Calculated properties

Compound, System, Functional, Remark, Adsorption energy difference from the bare surface (positive if weaker) [eV]
SiHCl3 adsorbed on Si-terminated NbSi2(10-12) precovered with 16.3 F per nm², 1.53 nm² cell, rev-vdW-DF2, this method missed its lab check on clean surfaces; the surface itself rearranges; an adsorbed state may be short-lived; the layer has a lower arrangement that the search missed; may include a further rebuilding of the surface, 0.11
SiH3Cl adsorbed on Si-terminated CoSi2(111) precovered with 2.7 Me-amd per nm², "1.49 nm² cell, Me-amd: N,N'-dimethylacetamidinate", optB88-vdW//rev-vdW-DF2, the same calculation in rev-vdW-DF2 missed its lab check on clean surfaces; the layer has a lower arrangement that the search missed; the clean surface's cell may differ in width, -0.30
RhCl(CO)2 adsorbed on the mixed aluminum/rhodium-terminated (110) face of RhAl already covered with 4.0 C2H5 species per square nanometer, A = 1.01 nm², RPBE//rev-vdW-DF2, the same calculation in rev-vdW-DF2 missed its lab check on clean surfaces; an adsorbed state may be short-lived; it may split as it lands, 0.99
Al(CH3)2Cl adsorbate on the Al-terminated θ-CuAl2(001) surface carrying 2.2 hfac nm⁻², "1.83 nm² cell, hfac: hexafluoroacetylacetonate", r2SCAN+rVV10//rev-vdW-DF2, the same calculation in rev-vdW-DF2 missed its lab check on clean surfaces; the layer rearranges into a lower form than its reference; the layer has a lower arrangement that the search missed; the search may have missed a lower arrangement of the layer; the clean surface's cell may differ in width; it binds differently on the clean surface, 0.21
IrCl3 adsorbed on Si-terminated IrSi(011) (axes b < a < c) precovered with 8.3 I per nm², 1.57 nm² cell, rev-vdW-DF2, "this method missed its lab check on clean surfaces; the layer rearranges into a higher form than its reference, and a lower one may exist; it may split as it lands; a bond is so stretched that an adsorbate may be little more than its pieces; an adsorbed state may be short-lived; the clean surface was searched harder than the layer", 2.11
MoF6_ad on the Si termination of tetragonal MoSi2(112) already bearing F adatoms at an areal density of 7.3 nm⁻², A = 1.24 nm², optB88-vdW//rev-vdW-DF2, "the same calculation in rev-vdW-DF2 missed its lab check on clean surfaces; the surface itself rearranges; the layer rearranges into a higher form than its reference, and a lower one may exist; a ligand has nearly left the adsorbed molecule; may include a further rebuilding of the surface", 1.44
atomic Al adsorbed on Rh(211) precovered with 5.6 Al per nm², 1.78 nm² cell, r2SCAN+rVV10//rev-vdW-DF2, the same calculation in rev-vdW-DF2 missed its lab check on clean surfaces; the slab's lower magnetic state isn't used; the clean surface's cell may differ in width, 0.76
Al(CH3)2Cl* on Al3Ti(110) (Al-terminated) with 15.0 F per nm² pre-adsorbed, A = 1.4 nm², rev-vdW-DF2, "this method missed its lab check on clean surfaces; the surface itself rearranges; the layer rearranges into a higher form than its reference, and a lower one may exist; an adsorbate has partly split; an adsorbed state may be short-lived; the layer has a lower arrangement that the search missed; may include a further rebuilding of the surface; it binds differently on the clean surface", -0.01
atomic I adsorbed on Ni/Si-terminated NiSi(111) precovered with 1.9 (EtCp) per nm², A = 1.54 nm², r2SCAN+rVV10//rev-vdW-DF2, the same calculation in rev-vdW-DF2 missed its lab check on clean surfaces; the clean surface's cell may differ in width, -0.09
atomic H adsorbed on Al/Ni-terminated NiAl(110) precovered with 4.9 Al(CH3) per nm², A = 1.64 nm², RPBE//rev-vdW-DF2, the same calculation in rev-vdW-DF2 missed its lab check on clean surfaces; the clean surface's cell may differ in width, 0.17
adsorbed Ti(C6H6)2 on the Si-terminated (111) surface of C54-phase TiSi2 at a CH3 precoverage of 7.7 nm⁻², A = 1.82 nm², rev-vdW-DF2, this method missed its lab check on clean surfaces; the surface itself rearranges; it binds differently on the clean surface, 0.53
H2O adsorbed on Ir(111) precovered with 1.9 (Cp) per nm², 1.61 nm² cell, RPBE//rev-vdW-DF2, the same calculation in rev-vdW-DF2 missed its lab check on clean surfaces; the layer rearranges into a lower form than its reference; the clean surface's cell may differ in width; it binds differently on the clean surface, 0.14